Simulation summary

| Compound | Space group | Case | Theory | Remark | EA [eV] | lab value |
|---|---|---|---|---|---|---|
| orthorhombic ordered Hf0.5Zr0.5O2(010) slab | Pmmn, orthorhombic | thickness t = 3.6 Å | PBE | - | 2.51 | - |
| α-Rh2O3(0001) slab | - | thickness t = 7.0 Å | PBE | - | 4.58 | - |
| zinc-blende Si0.5Sn0.5(110) slab | - | film thickness: 10.6 Å, termination: H | LAK | - | 3.13 | - |
| tetragonal ordered Sr0.5Ca0.5Te(110) slab | P4/mmm, tetragonal | thickness t = 16.2 Å | HSE06@PBE | - | 2.37 | - |
| diamond-cubic Ge(001) slab | Fd-3m, cubic | film thickness: 10.1 Å, termination: H | rSCAN | - | 3.67 | - |
| monoclinic Hf1 S3 | P2_1/m, monoclinic | two-dimensional (2D) nanosheet, 1 monolayer | LDA | - | 5.17 | - |
| Br1 Cr1 O1 | - | two-dimensional (2D) nanosheet | r²SCAN | - | 4.62 | - |
| Sc2InN3 | - | (001) film, about 10 Å thick ({110} on the underlying cubic axes), with Y for the outermost Sc | HSE06 | - | 1.94 | - |
| orthorhombic CaTiO3(001) slab | Pnma, orthorhombic | thickness t = 10.7 Å | HSE06 | - | 2.86 | - |
| trigonal Cd1 H2 O2 | P-3m1, trigonal | two-dimensional (2D) nanosheet, 4L | r²SCAN+D3(BJ) | - | 2.09 | - |
| monoclinic ordered Cd0.75Zn0.25Se0.5Te0.5(010) slab | Cm, monoclinic | thickness t = 6.6 Å | HSE06@PBE | - | 3.76 | - |
| rhombohedral As1 Bi1 Ga1 In1(11-20) slab | R3m, rhombohedral | thickness t = 11.0 Å | PBE | - | 3.85 | - |
| rhombohedral Mn1 Te2 Zn1(11-20) slab | R3m, rhombohedral | thickness t = 6.5 Å | PBEsol | not the ground state | 4.55 | - |
| alpha-Al2O3(0001) slab | R-3c, rhombohedral | thickness t = 4.3 Å | r²SCAN | - | 1.76 | Al2O3 (phase not stated): electron affinity 1.35 eV |
| BiSbS3 | R3m | sheet, 2 layers | LDA | doubtful | 5.47 | - |
| rhombohedral ordered MgS0.6Se0.4(11-20) slab | R3m, rhombohedral | thickness t = 4.1 Å | HSE06 | - | 2.98 | - |
| monoclinic Ge1 N4 Si2(010) slab | P2_1/m, monoclinic | thickness t = 7.5 Å | rVV10 | - | 5.07 | - |
| B1 LiF(001) slab | - | thickness t = 16.0 Å | rSCAN | - | 0.44 | LiF (Fm-3m): electron affinity 1 eV (nanostructure, 15 nm nanocrystalline film on Si(001), not epitaxial, (e) |
| 4H-GaSe | - | two-dimensional (2D) nanosheet, 2L | SCAN | - | 3.86 | GaSe (phase not stated): electron affinity 3.35 eV |
| cubic Cu2 O1(111) slab | Pn-3m, cubic | thickness t = 10.0 Å | PBEsol | - | 4.61 | Cu2 O1 (cuprite, Pn-3m): electron affinity 3.1 eV (300 K, approximate value) |
| Bi3 S6 Sb1 | - | neutral sulfur monovacancy (V(S)) (site 3 of 6) in a sheet, 30-atom supercell | r²SCAN+D4 | - | 4.17 | - |
| rhombohedral ordered CdS0.8Se0.2(11-20) slab | R3m, rhombohedral | thickness t = 8.5 Å | r²SCAN | - | 4.18 | - |
| TiSiC2 | P3m1 | (11-20) surface, 8.0 Å film | PBE | - | 3.62 | - |
| BiSbTe3 | R3m | sheet, 1 layer | PBE+D3 | - | 4.22 | - |
| wurtzite AlP | P63mc | (10-10) surface, 16.7 Å film | LDA | - | 4.06 | - |
| orthorhombic ordered Ga0.5Al0.5N(010) slab | Pmc2_1, orthorhombic | thickness t = 16.3 Å | PBEsol | - | 3.55 | - |
| monoclinic ordered SrHf0.5Zr0.5O3(001) slab | P2_1/c, monoclinic | thickness t = 8.8 Å | PBE | - | 2.18 | - |
| monoclinic ordered HfSSe0.5Te0.5 | Pm, monoclinic | two-dimensional (2D) nanosheet, 1 monolayer | rev-vdW-DF2 | doubtful | 5.07 | - |
| ordered Sn1.5Ge1.5H | - | two-dimensional (2D) nanosheet, fluorine replacing the outermost hydrogen | PBEsol | - | 6.64 | - |
| wurtzite AlN(10-10) slab | P6_3mc, hexagonal | thickness t = 8.1 Å | PBE | - | 3.11 | AlN (P63mc): electron affinity 1.9 eV |
| rock-salt MgS | Fm-3m | (110) surface, 9.2 Å film | PW91 | - | 3.50 | - |
| zinc-blende MgSe(110) slab | - | thickness t = 10.5 Å | r²SCAN | - | 3.07 | - |